DFT results

Within r2SCAN, Cs2CaBr2I2 in I4/mmm is found to have a density of 3.799 g/cm³, a mean distance to the nearest neighbour of 3.228 Å, a lattice constant a of 5.713 Å, a lattice constant c of 19.27 Å and a mean distance from Br to its 2 nearest neighbours of 2.857 Å.
In the lab, unstrained BaMoO3 (cubic perovskite, Pm-3m) shows a density of 7.08 g/cm³ (theoretical density). cubic perovskite BaMoO3 in Pm-3m (+3.6% biaxial strain in the (001) plane) was studied in r2SCAN, where its density equals 6.763 g/cm³, its mean distance to the nearest neighbour equals 2.201 Å, its shortest distance from O to its first shell of neighbours equals 1.973 Å, its longest distance from O to its first shell of neighbours equals 2.092 Å and its strain normal to the (001) plane equals -2.312 %.
Within r2SCAN, PdAuSn in F-43m is found to have a density of 11.20 g/cm³, a mean distance to the nearest neighbour of 2.729 Å, a lattice constant a of 6.302 Å and a mean distance from the Pd site to its 4 nearest neighbours of 2.729 Å.
Within r2SCAN, In3Al2GaP5Bi in Cm is found to have a density of 4.656 g/cm³, a mean distance to the nearest neighbour of 2.449 Å, a lattice constant a of 15.26 Å, a lattice constant b of 4.106 Å, a lattice constant c of 9.829 Å and a β of the conventional cell of 105.5 °.